crystal & symmetry & method & volume [Å³ per atom] \\
\hline
Pd4InGa3 & R3 & r²SCAN & 15.6 \\
Ba2Pd2Ga & C2/c & r²SCAN & 26.5 \\